With r2SCAN+rVV10, we obtain for the reaction Zn(CH3)2(g) + H* → ZnCH3* + CH4(g) (exchange with a surface group; the molecule's C atom bonds to the surface group's H atom, and the rest of the molecule stays on the surface) at a surface P atom on H-covered In0.5Ga0.5P(001)-2×2 (one H on each dimer, 1.28 nm² cell) (remark: one random arrangement of the alloy) a TS distance between the C and H atoms that become bonded of 1.53 Å, a TS bond length of the Zn–C bond that is cleaved of 2.08 Å, a TS bond length of the P–H bond that is cleaved of 1.72 Å and a lower limit of the transition-state imaginary frequency of 1103 cm-1.

With TASK on r2SCAN geometries, we obtain for P63mc 4H-SiC with 2.08% In occupancy of the C sublattice (1.0×10²¹ cm⁻³) (periodic array of neutral dopants, site beside 4 Si (hexagonal), at the undoped r2SCAN lattice, site symmetry 3m, no spin-orbit coupling) (remark: not checked against measurements; another form is close in energy, and other methods may prefer it) a hole–dopant scattering potential (rms matrix element × cell volume) for states 0.68 Å⁻¹ apart and 0.26 eV from the band edge of 47 eV Å³.

Calculations on the dissociation of Mo(NH)F6* into MoF6* and NH* on Mo/N-terminated β-Mo2N(001) with rev-vdW-DF2 (remark: this method missed its lab check) yield an energy barrier for the surface reaction from the adsorbed initial state of 0.36 eV.

Calculations on atomic H adsorbed on Mo(110) precovered with 1.8 CH2CHCH2 per nm² (1.12 nm² cell) with r2SCAN+rVV10//rev-vdW-DF2 (remark: the same calculation in rev-vdW-DF2 missed its lab check on clean surfaces) yield an energy of formation from H2(g) of -0.86 eV and a ΔE_ads relative to the clean surface (positive = weaker adsorption) of -0.05 eV.